Simulation summary

Sr2PbGeO4 [Pmm2]
functional: r²SCAN
mean distance from Pb to its 2 nearest neighbours: 2.084 Å